rhombohedral S2SeTe2Zn5 (space group R3m) / Stillinger-Weber (force field) / volume: 23.9 Å³ per atom